First-principles data

orthorhombic Pb₂CdS₃(001) slab (space group Cmcm), 8.7 Å film by HSE → electron affinity (EA) 3.15 eV
orthorhombic CaMgV₄O₁₀ (space group Amm2) by r2SCAN+D3(BJ) (remark: doubtful) → directionally averaged hole effective mass (harmonic mean) 7.681 m0
Nb5Ga2Sb (space group I4/mcm), neutral Sb vacancy, 32-atom cell by HSE → DOS near EF (about ±0.4 eV) 0.435 states/eV per atom
tetragonal CrFeNi₆ (space group P4/mmm), Au_Ni center (next to 2 Cr, 2 Fe and 8 Ni), 1 in 24 by r²SCAN → substitution energy E_sub 0.61 eV